Computed values

Compound & Case & Method & Remark & Ru 3d5/2 binding energy (referenced to the Fermi level, calibrated to one measured line) [eV] & ΔBE(Ru 3d5/2) vs. the substrate peak [eV] & Initial-state contribution to the substrate-referenced ruthenium 3d5/2 binding-energy shift [eV] & Core-hole screening contribution to the Ru 3d5/2 BE shift relative to the substrate signal [eV] \\
\hline
bare Ru(0001) & surface Ru atom (bonded to 9 Ru, and to N of the adsorbate; 0.1 Å above the adsorbate-free surface's top heavy atom; one of 2 alike) beside the adsorbed product of the step Hf(NMe2)4 → Hf(NMe2)3* + NMe2*, coverage 0.99 per nm² & r2SCAN ΔSCF on r2SCAN+rVV10 geometries & its lab check passed, but had no case like this; the product may have lower forms & 279.76 & -0.24 & -0.18 & -0.06 \\